formula	symmetry	case	theory	result
MnCu2Ga	P4/mmm	indium atom occupying a gallium lattice site, 1 in 8	DFT (PBEsol)	electronic DOS in a window of about ±0.4 eV centered on the Fermi energy 0.443 states/eV per atom; net spin magnetization integrated over the cell 0.013 Bohr magnetons; maximum local spin moment 2.908 Bohr magnetons
PtBi2Se	R-3m	neutral Bi vacancy, 28-atom cell	DFT (r2SCAN)	electronic DOS in a window of about ±0.4 eV centered on the Fermi energy 0.448 states/eV per atom